r2SCAN run on tetragonal Pt₆NbY (P4/mmm, #123) finished: B0 = 221 GPa
r²SCAN+rVV10 run on monoclinic Ba₃Ge₄P₆ (P2₁/m, #11) finished: elastic stiffness C11 = 116 GPa, elastic stiffness C12 = 19.3 GPa, elastic stiffness C13 = 42.8 GPa, elastic stiffness C22 = 77.6 GPa, elastic stiffness C23 = 29.2 GPa, elastic stiffness C33 = 107 GPa